{"compound": "Hf3Cu2Ag", "space_group": "Fd-3m, no. 227", "method": "DFT-r2SCAN", "compression modulus [GPa]": 124}
{"compound": "ZnBeSe2", "space_group": "Pna2_1, no. 33", "method": "DFT-HSE06", "total magnetic moment per atom [μ_B/atom]": 0.00}
{"compound": "WNiPt", "space_group": "Pmmn, no. 59", "method": "DFT-r2SCAN", "G [GPa]": 120, "Young's modulus of elasticity [GPa]": 315}
{"compound": "CuRh2Te4", "space_group": "C2/m, no. 12", "method": "DFT-PBEsol", "compression modulus [GPa]": 84}
{"compound": "Cu2HgGa", "space_group": "P4/nmm", "system": "(001) surface", "method": "DFT-r2SCAN", "electron work function [eV]": 4.48}
{"compound": "ZrTaIr2GeSb", "space_group": "P-4m2, no. 115", "method": "DFT-r2SCAN", "volumetric mass density [g/cm^3]": 12.09, "atomisation energy per atom [eV/atom]": 6.58}
{"compound": "Pd19Tl5", "space_group": "Pmmm, no. 47", "method": "DFT-r2SCAN", "volumetric mass density [g/cm^3]": 12.96, "energy above the convex hull of competing phases [meV atom⁻¹]": 10, "atomisation energy per atom [eV/atom]": 3.88, "Fermi-level density of states [per eV per atom]": 0.57}
{"compound": "Se2S7", "space_group": "P3121", "method": "r2SCAN+rVV10", "compression modulus [GPa]": 11}
{"compound": "Ba3HgNb2O9", "space_group": "P-3m1, no. 164", "method": "DFT-r2SCAN", "compression modulus [GPa]": 135}
{"compound": "Ce2ZrO6", "space_group": "P21/m", "method": "DFT-r2SCAN", "total magnetic moment per atom [μ_B/atom]": 0.00}
{"compound": "chalcopyrite InAlAs2", "space_group": "I-42d, no. 122", "method": "DFT-r2SCAN", "volumetric mass density [g/cm^3]": 4.76, "energy above the convex hull of competing phases [meV atom⁻¹]": 2, "atomisation energy per atom [eV/atom]": 3.44}
{"compound": "Na2O", "space_group": "Fm-3m, no. 225", "system": "(111) face", "method": "DFT-r2SCAN", "γ_surf [J/m^2]": 0.42}
{"compound": "CuIn27As27I", "space_group": "R3", "method": "HSEsol", "formation energy per atom [eV/atom]": -0.32}
{"compound": "BAsO3", "space_group": "P2_13, no. 198", "method": "DFT-r2SCAN", "formation energy per atom [eV/atom]": -1.89}
{"compound": "Be3B13N15", "space_group": "R3m, no. 160", "system": "(11-20) face", "method": "DFT-r2SCAN", "γ_surf [J/m^2]": 2.43}
{"compound": "ZrCu4Al", "space_group": "F-43m, no. 216", "system": "(311) face", "method": "DFT-r2SCAN", "γ_surf [J/m^2]": 1.68}
{"compound": "Zr3Pd4P3", "space_group": "Pnma, no. 62", "system": "H interstitial", "method": "DFT-r2SCAN", "H binding energy (one added atom) [eV]": -0.28, "effective volume of one added hydrogen atom [Å^3]": 3.9, "difference in total cell magnetic moment (with minus without one interstitial H atom) [Bohr magnetons]": 0.00}
{"compound": "Ga2Ta3W3N9", "space_group": "P31m, no. 157", "method": "DFT-r2SCAN", "compression modulus [GPa]": 149}
{"compound": "Lu4Hf3S12", "space_group": "P-3, no. 147", "method": "r2SCAN+D4", "formation energy per atom [eV/atom]": -2.03}
{"compound": "RbCa2Ta3O10", "space_group": "P21/c", "method": "DFT-r2SCAN", "compression modulus [GPa]": 90}
{"compound": "Sr4MgSiTe2Se", "space_group": "P6_3/mmc, no. 194", "method": "r2SCAN+rVV10", "formation energy per atom [eV/atom]": -1.56}
{"compound": "NiZn3", "space_group": "Pm-3m", "system": "(111) surface", "method": "RPBE", "remark": "relaxed again to a volume 8% larger than its try's", "RPBE ΔE_ads(*H) [eV]": 0.06}
{"compound": "Cd4ZnBe3S8", "space_group": "P1, no. 1", "system": "Na at the Cd position", "method": "r2SCAN+rVV10, against HSE06's band edges", "deepest defect energy level (above the VBM or below the CBM, whichever is closer) [eV]": 0.46, "dopant acceptor ionisation energy from the valence-band edge [eV]": 0.46}
{"compound": "Bi7SbO12", "space_group": "P1, no. 1", "method": "DFT-r2SCAN", "donor level depth EC − ED (hydrogenic model) [meV]": 4.9, "orbit radius of a donor electron in the hydrogenic model [Å]": 40.3, "static dielectric constant for point-charge screening": 37.4}
{"compound": "CsSc2S3", "space_group": "P-3m1", "system": "(01-12) surface", "method": "DFT-PBEsol", "electron work function [eV]": 2.56}
{"compound": "Hf7N", "space_group": "P6_3/mmc, no. 194", "system": "(10-12) face", "method": "DFT-PBEsol", "electron work function [eV]": 3.86}
{"compound": "CsLa3SnTe3", "space_group": "P2_1/m, no. 11", "system": "(101) face", "method": "r2SCAN+rVV10", "γ_surf [J/m^2]": 0.50}
{"compound": "Co2B", "space_group": "I4/mcm", "method": "DFT-r2SCAN", "formation energy per atom [eV/atom]": -0.18}
{"compound": "Y4O4TeF2", "space_group": "I4/mmm", "method": "DFT-r2SCAN", "total magnetic moment per atom [μ_B/atom]": 0.00}
{"compound": "Pt2Br3F5", "space_group": "P2/c, no. 13", "method": "rev-vdW-DF2", "volumetric mass density [g/cm^3]": 6.40, "energy above the convex hull of competing phases [meV atom⁻¹]": 11}
{"compound": "AuAlS2", "space_group": "R-3m, no. 166", "system": "(01-12) face", "method": "r2SCAN+rVV10", "ionization energy [eV]": 6.28}
{"compound": "YTiSi", "space_group": "P4/nmm, no. 129", "method": "DFT-r2SCAN", "max. atomic moment [Bohr magnetons]": 0.70, "Js [T]": 0.09, "absolute spin polarisation at the Fermi level [%]": 31, "energy gain of the FM state over the most stable alternative spin configuration [meV per magnetic atom]": 38}